Relaxed structures from a DFT study of the ligand transfer F* + SiHCl(CH3)2 → Cl* + SiHF(CH3)2, which hands Cl to a top Al atom (originally bonded to 2 O and 2 F) on fluorinated α-Al2O3(0001), with 10.2 F per nm²

They can include metastable forms and reference structures, such as a clean host or a free molecule. Learned potentials proposed many of the starting structures, and made any amorphous part.

A slab (Al56C2ClF28H7O70Si), relaxed in r2SCAN+rVV10 with the first 42 atoms held:
165
Lattice="12.5758 0 0 -6.2879 10.891 0 0 0 27.5" pbc="T T F"
F 8.126 1.446 6.001
F 3.639 3.002 6.001
F -0.848 4.56 6
F 7.23 6.113 6.001
F 2.74 7.672 6
F -1.755 9.225 6
F 6.331 10.783 6
Al 0.031 0.167 7.603
Al 8.114 1.724 7.604
Al 3.624 3.28 7.603
Al -0.867 4.836 7.604
Al 7.217 6.391 7.604
Al 2.726 7.947 7.604
Al -1.766 9.503 7.603
F 8.436 0.029 8.319
F 3.944 1.584 8.319
F -0.547 3.14 8.318
F 7.538 4.697 8.318
F 3.046 6.253 8.318
F -1.445 7.808 8.318
F 6.639 9.364 8.318
O 11.106 0.622 8.385
O 1.325 1.072 8.357
O 6.614 2.178 8.385
O 9.409 2.628 8.357
O 2.123 3.734 8.385
O 4.918 4.184 8.357
O -2.368 5.29 8.385
O 0.427 5.74 8.357
O 5.716 6.846 8.385
O -4.065 7.295 8.357
O 1.225 8.402 8.385
O 4.02 8.852 8.357
O -3.267 9.957 8.384
O -0.472 10.407 8.357
Al 5.508 1.033 9.221
Al 1.017 2.589 9.221
Al 9.102 4.145 9.221
Al 4.61 5.701 9.221
Al 0.118 7.257 9.221
Al -4.372 8.813 9.221
Al 3.712 10.369 9.221
Al 2.66 0.469 9.545
Al 10.747 2.025 9.544
Al 6.256 3.581 9.541
Al 1.763 5.137 9.544
Al -2.725 6.693 9.541
Al 5.357 8.251 9.543
Al 0.867 9.806 9.543
O 4.288 0.109 10.468
O 6.812 0.528 10.484
O 9.612 0.899 10.464
O -0.203 1.666 10.47
O 2.321 2.081 10.488
O 5.118 2.456 10.466
O 7.88 3.226 10.458
O 10.409 3.641 10.482
O 0.627 4.011 10.471
O 3.39 4.777 10.468
O 5.914 5.193 10.487
O 8.714 5.57 10.465
O -1.099 6.333 10.469
O 1.424 6.75 10.49
O 4.221 7.123 10.467
O 6.984 7.889 10.469
O -3.066 8.305 10.488
O -0.269 8.679 10.468
O 2.493 9.442 10.467
O 5.018 9.858 10.489
O -4.765 10.234 10.471
Al 0.009 0.012 11.307
Al 8.102 1.57 11.294
Al 3.606 3.119 11.292
Al -0.884 4.674 11.299
Al 7.202 6.233 11.29
Al 2.712 7.79 11.293
Al -1.78 9.346 11.293
Al 5.381 1.029 11.82
Al 0.874 2.582 11.829
Al 8.973 4.144 11.813
Al 4.479 5.697 11.818
Al -0.012 7.254 11.819
Al -4.508 8.811 11.821
Al 3.579 10.368 11.827
O 8.347 0.138 12.629
O 11.163 0.503 12.626
O 3.866 1.694 12.649
O 6.663 2.069 12.627
O 9.182 2.502 12.623
O 2.168 3.625 12.632
O 7.461 4.809 12.642
O -2.319 5.186 12.628
O 5.766 6.736 12.628
O 1.272 8.296 12.636
O -3.22 9.848 12.63
O 1.103 0.926 12.654
O -0.637 3.244 12.664
O 4.695 4.041 12.651
O 0.206 5.597 12.654
O 2.966 6.361 12.65
O 8.291 7.156 12.65
O -1.522 7.918 12.653
O 3.797 8.708 12.655
O 6.56 9.469 12.667
O -0.693 10.263 12.65
Al 2.724 0.57 13.573
Al 10.78 2.104 13.617
Al 6.332 3.673 13.565
Al 1.831 5.237 13.575
Al -2.659 6.792 13.577
Al 5.424 8.344 13.584
Al 0.948 9.918 13.581
Al 7.993 1.559 13.891
Al 3.479 3.113 13.885
Al -1.018 4.665 13.89
Al 7.079 6.224 13.879
Al 2.577 7.795 13.885
Al -1.909 9.345 13.884
Al 6.147 10.89 13.91
O 6.86 0.426 14.728
F 9.56 1.074 14.668
O 2.375 1.974 14.735
O 5.974 5.079 14.723
O 1.481 6.645 14.74
O -3.014 8.201 14.738
O -0.413 1.521 14.77
F 5.041 2.564 14.807
O 7.659 3.079 14.755
O 10.452 3.548 14.751
F 0.555 4.127 14.815
O 3.171 4.627 14.768
F 8.641 5.681 14.795
O -1.317 6.189 14.763
F 4.155 7.213 14.778
O 6.766 7.729 14.77
F -0.349 8.794 14.812
O 2.277 9.308 14.777
O 5.067 9.73 14.775
F -4.84 10.343 14.816
O -2.218 10.858 14.759
Al 5.364 0.869 15.517
Al 0.874 2.428 15.511
Al 8.945 3.979 15.519
Al 4.477 5.534 15.481
Al -0.027 7.106 15.493
Al -4.519 8.652 15.5
Al 3.599 10.011 15.72
F 9.871 0.215 16.958
F 3.628 8.593 16.97
F 0.899 2.687 17.123
F 8.877 4.302 17.118
F 4.517 5.803 17.098
F -0.018 7.384 17.107
F -4.558 8.905 17.116
Cl 5.344 1.127 17.571
H 1.597 7.153 18.703
H 5.872 7.439 18.688
Si 3.656 8.485 18.696
H 6.012 9.205 18.711
H 3.026 6.107 18.876
C 5.444 8.357 19.094
H 3.049 9.767 19.092
C 2.588 7.064 19.15
H 2.456 7.085 20.237
H 5.573 8.337 20.179
